According to HSE06, the AsIrZr (10-10) surface [No. 189] (11.4 Å slab) has a work function of 3.62 eV.
According to PET-MAD-S 1.6 (machine-learned potential), F8Hg3Mg4Zn [No. 166] has an elastic constant C11 of 86.45 GPa, an elastic constant C12 of 22.69 GPa, an elastic constant C13 of 6.30 GPa, an elastic constant C33 of 13.47 GPa, an elastic constant C44 of -1.02 GPa and a highest zone-centre vibration of the computed cell of 511.9 cm⁻¹.
At the PBEsol level, Ti3Pt5Ag4 [Cm] shows a density of states within about 0.4 eV of the Fermi level of 0.772 states/eV per atom and an energy of mixing from Pt2Ag and Ti2Ag in the Cmmm structure of -401.3 meV/atom.
According to PBEsol, Y3ZnAl2 [P-3m1] (remark: without LO-TO splitting) has a highest zone-center phonon frequency of 275 cm-1.
According to PBEsol, the F6K2NaRh (110) surface [No. 225] (11.8 Å slab) has a surface energy of 0.44 J/m2.
According to BEEF-vdW, substitutional Zr on the Ti site (site 1 of 5) in N4Ta3Ti5 [No. 99] (1 of 20 replaced) has a density of states within about 0.4 eV of the Fermi level of 0.736 states/eV per atom.
At the HLE16 level, Cl6KMgSb [No. 149] shows a calculated widest gap near the Fermi level of 3.954 eV and a calculated gap between filled and empty levels of 3.954 eV.
At the PET-OMat-S (machine-learned potential) level, a neutral missing Fe atom in FeMo4Ta5 [No. 123] (40-atom host supercell, chemical potentials taken from the elemental phases) shows a formation energy of 2.29 eV.
At the HSE06@PBE level, Sn2S3Se [P3m1] shows a calculated widest gap near the Fermi level of 1.394 eV and a calculated gap between filled and empty levels of 1.394 eV.
According to PBE0, Hf2InPt2Sb [No. 122] has a calculated band gap of 1.83 eV.
At the r2SCAN level, the (110) surface of Hf5In3 [P4/mmm] (6.5 Å film) shows a work function of 3.98 eV.
At the mTASK level, substitutional Co on the Ca site in scheelite-type CaMoO4 (with 25% cobalt) shows a net spin moment of the cell of 2.995 μB and a largest spin moment on one atom of 2.803 μB.
At the mTASK level, the AlCuSeTe (010) surface [No. 9] (4.1 Å slab) shows an electron affinity of 2.17 eV.
According to HSE06, the (100) surface of RbAgI2 [I-4m2] (4.5 Å film) has an electron affinity of 2.45 eV.
At the MS1 level, a neutral Nb-on-Ta antisite in Ge3Nb4Ta [No. 15] (32-atom host supercell, chemical potentials taken from the elemental phases) (remark: doubtful: it includes the strain energy of another functional's geometry) shows a formation energy of -0.18 eV.
At the SOGGA level, a neutral Sr-on-Rh antisite in SrRhNiGa2 [I-4m2] (25-atom cell, from the pure elements) (remark: doubtful: it includes the strain energy of another functional's geometry) shows a formation energy of 3.22 eV.
At the r2SCAN level, Bi substituting for Si in SrCu2SiS4 [I-42m] (1 in 4) shows a substitution energy of 3.37 eV.
At the PBEsol level, double perovskite La2O6PtZn shows a lowest optical phonon at the zone centre (negative if imaginary) of 73.18 cm⁻¹.
At the MS-PBEl level, HfC [P63/mmc] shows a density of states within about 0.4 eV of the Fermi level of 0.212 states/eV per atom.
At the HSE06 level, a neutral Rb vacancy in CsRbAg2HfSe4 [P2] (36-atom cell) shows a calculated widest gap near the Fermi level of 2.631 eV and a calculated gap between filled and empty levels of 0.000 eV.
According to r2SCAN, Pb5SSe4 [No. 87] has a hole mass (harmonic mean over directions) of 0.141 m_e.
At the r2SCAN level, the AgMo6 (001) surface [No. 69] (15.8 Å slab) shows a surface energy of 3.17 J/m2.
At the r2SCAN level, substitutional Lu on the Ba site (7-fold site) in orthorhombic Ba2O4Si (1 of 8 replaced) shows a lattice constant a of 7.545 Å, a lattice constant b of 5.671 Å, a lattice constant c of 10.25 Å, a mean distance from the doped site to its 7 nearest neighbours of 2.409 Å and a change in volume per atom of -2.012 %.
At the PBEsol level, substitutional Ag on the Bi site in rhombohedral BiFeO3 (1 of 6 replaced) shows a net spin moment of the cell of 0.000 μB and a largest spin moment on one atom of 3.465 μB.
According to r²SCAN+D3(BJ), a freestanding sheet of I2PdTe [No. 11] (1L) has a calculated smallest direct gap of 0.645 eV.
According to SOGGA, KNaTl2O2 [Cm] (remark: doubtful: it includes the strain energy of another functional's geometry) has a formation energy of -0.92 eV/atom.
At the PBEsol level, Ni2VZn [No. 123] shows an elastic Debye temperature of 472.1 K.
According to r2SCAN, As substituting for Si (site 5 of 7) in Si11C [Pmm2] (1 in 44) has a substitution energy of -0.02 eV.
At the r2SCAN level, B-Ta2O5 [C2/c] shows a calculated band gap of 3.61 eV. As measured, Ta2O5 (phase not stated) has a band gap of 3.9 eV.
At the MACE-MPA-0 (machine-learned potential) level, CoS2Te [No. 166] shows a shear modulus (Hill average) of 10.66 GPa, a Young's modulus (Hill average) of 30.34 GPa, an elastic constant C11 of 92.42 GPa, an elastic constant C12 of 62.70 GPa, an elastic constant C13 of 29.30 GPa and an elastic constant C33 of 172.6 GPa.
According to HISS+SOC, a neutral missing Se atom (site 7 of 7) in Ga4In4SSe7 [No. 1] (32-site supercell) has a calculated widest gap near the Fermi level of 1.093 eV and a calculated gap between filled and empty levels of 1.093 eV.
According to MACE-MPA-0 (machine-learned potential), W4Mo2C3 [Cm] has a shear modulus (Hill average) of 132.8 GPa, a Young's modulus (Hill average) of 354.7 GPa, a Poisson's ratio (Hill average) of 0.336, a longitudinal speed of sound in a polycrystal of 6.187 km/s, a transverse speed of sound in a polycrystal of 3.076 km/s and an elastic Debye temperature of 440.9 K.